Compound	Space group	System	Method	Result
ordered WS1.75Se0.25	No. 6	(001) plane strained biaxially by -2.4%	GW (G0W0 from PBE)	computed bandgap 1.3 eV
VHfO4	No. 123	-	PBEsol	mean atomic volume 10 Å3/atom